Q: What does DFT (r2SCAN) give for Ir1 Lu2 Ni3 (R-3m)?
A: The lowest zone-center optical phonon frequency (negative if imaginary) is 88.76 cm^-1.

Task: estimate the DFT (r2SCAN) result for Li2GeF6 (P-31m) (on the lattice of Li2PbF6).
Answer: mean nearest-neighbor separation 1.907 Å and average distance from the Ge site to its 6 nearest neighbors 1.835 Å

Task: estimate the DFT-PBEsol result for Ag1 O3 Se1 (P21/m) ((001) biaxial strain, ε = +1.5%).
Answer: V/N 12.4 Å3/atom

Task: estimate the DFT (r2SCAN) result for F3 Pd1 (R-3c) (remark: doubtful).
Answer: unit-cell parameter a 5.091 Å
As measured, F3 Pd1 (R-3c) has a = 5.009, c = 14.118 Å (F3 Pd1 type).